First-principles data

* SeTeZn2(010) surface (Cm, no. 8), 10.4 Å thin film: HSE calculated energy band gap 2.62 eV; vs experiment: bulk ZnSe0.5Te0.5 (alloy, F-43m): band gap 2.12 eV
* IrSb2Zr6 (P-62m, no. 189), As_Sb center, 16.7% As doping: r²SCAN electronic DOS in a window of about ±0.4 eV centered on the Fermi energy 0.726 states/eV per atom
* ClHOTh (R-3m, no. 166): rVV10 lowest ω_opt(Γ) (< 0 if imaginary) 64.82 cm^-1
* Ga3NAsSb (Imm2), (010) surface, 5.9 Å film: GGA-PBEsol electron work function 4.42 eV
* Ca3Pd2Sn3(010) surface (C2/m, no. 12), 4.6 Å thin film: BEEF-vdW electron work function 3.65 eV
* SrGeF6 (strontium hexafluorogermanate) (R-3m, no. 166): HSE calculated smallest valence-to-conduction band gap at the same k-point 8.280 eV
* Ge13Sn (P1, no. 1), Sb_Ge center (site 12 of 13), substitution level 1/26: r²SCAN electronic DOS in a window of about ±0.4 eV centered on the Fermi energy 0.190 states/eV per atom
* AgAuZr2 (I4/mmm, no. 139): HSE electronic DOS in a window of about ±0.2 eV centered on the Fermi energy 0.879 states/eV per atom, Fermi-surface average of v_F 5.718 10⁵ m/s